Li3C20Cl [Cmmm] by r2SCAN -> density 1.76 g/cm³, energy above competing phases 33 meV/atom, cohesive energy 6.75 eV/atom, states at Fermi level 0.16 per eV per atom
AlZnPSe [R3m] by r2SCAN -> density 3.91 g/cm³, energy above competing phases 9 meV/atom, cohesive energy 3.53 eV/atom
Ta3Al5La2Sr6O24 [R-3m] by r2SCAN -> density 6.66 g/cm³, energy above competing phases 22 meV/atom, cohesive energy 6.63 eV/atom
Mg2NiO3 [C2/m] by r2SCAN+U -> density 4.66 g/cm³, energy above competing phases 7 meV/atom
scandium orthoborate [C2/c] by r2SCAN -> density 3.64 g/cm³, energy above competing phases 24 meV/atom, cohesive energy 7.00 eV/atom; vs experiment: ScBO3 (calcite type, R-3c): density 3.45 g/cm³
Os2YGe2 [I4/mmm] by r2SCAN -> density 11.50 g/cm³, energy above competing phases 32 meV/atom, cohesive energy 6.06 eV/atom, states at Fermi level 0.56 per eV per atom
Nb4CN2 [C2/m] by r2SCAN -> density 8.04 g/cm³, energy above competing phases 129 meV/atom, cohesive energy 7.03 eV/atom, states at Fermi level 0.42 per eV per atom
PtPdH [P-6m2] by r2SCAN+rVV10 -> density 14.92 g/cm³, energy above competing phases 173 meV/atom, cohesive energy 4.21 eV/atom, states at Fermi level 0.40 per eV per atom
Os3ReBaSi4 [P1] by r2SCAN -> density 10.33 g/cm³, energy above competing phases 168 meV/atom, cohesive energy 6.15 eV/atom, states at Fermi level 0.42 per eV per atom
In2TeSe4 [I4/m] by r2SCAN+rVV10 -> density 5.61 g/cm³, energy above competing phases -2 meV/atom, cohesive energy 3.15 eV/atom
Pt7Se8 [P-3m1] by rev-vdW-DF2 -> density 11.07 g/cm³, energy above competing phases 30 meV/atom, states at Fermi level 0.46 per eV per atom
WMg3O5 [C2/m] by r2SCAN+U -> density 5.70 g/cm³, energy above competing phases 175 meV/atom
WIn2N4 [I-42d] by r2SCAN+rVV10 -> density 7.37 g/cm³, energy above competing phases 97 meV/atom, cohesive energy 4.91 eV/atom
nickel(II) pyrovanadate [C2/m] by r2SCAN+U -> density 4.24 g/cm³, energy above competing phases 51 meV/atom
CuReHf2 [Fm-3m] by r2SCAN -> density 14.68 g/cm³, energy above competing phases 10 meV/atom, cohesive energy 6.34 eV/atom, states at Fermi level 0.59 per eV per atom
K6(O2)Br4 [R-3c] by r2SCAN+rVV10 -> density 2.66 g/cm³, energy above competing phases 95 meV/atom, cohesive energy 3.06 eV/atom